Calculations on AlNaTe₂ in I4/mcm, No. 140 with HSE06@PBE yield a theoretical energy gap of 1.90 eV.